With optB88-vdW//r2SCAN+rVV10, we obtain for the reaction MoCl5 → MoCl5* (between the inhibitors) at a full inhibitor layer of hexanethiol (bound by HexSH → C6H13S* + ½ H2; 6.1 per nm²), less one molecule per cell, on clean W(110) (1.48 nm² periodic slab model) (remark: not checked against measurements; the inhibitors move aside, over an unknown barrier; the reference layer relaxed to a lower form) a reaction energy (from the separated reactants to the adsorbed products) of -3.30 eV.
With r2SCAN-D4//ωB97X-D3(BJ), we obtain for the dissociative attachment process e + SnH3 → H⁻ + SnH2 in the gas phase (remark: not checked against measurements) a thermochemical threshold energy at 0 K of 1.48 eV.